Within LAK on r²SCAN geometries, α-phase Ga2O3 (space group R-3c) with 3.12% of the Ga atoms replaced by Ti (1.3×10²¹ cm⁻³) (periodic array of neutral dopants, at the undoped r2SCAN lattice, site symmetry 1, no spin-orbit coupling) (remark: not checked against measurements; another form is close in energy, and other methods may prefer it) is found to have a mean energy of the third-lowest minority-spin Ti d level in the conduction band (above the valence band edge) of 7.40 eV, a bottom of the third-lowest minority-spin Ti d level in the conduction band (above the valence band edge) of 7.27 eV, a top of the third-lowest minority-spin Ti d level in the conduction band (above the valence band edge) of 7.53 eV, a filling of the third-lowest minority-spin Ti d level in the conduction band of 0.0 % and a share on Ti of the third-lowest minority-spin Ti d level in the conduction band of 35 %.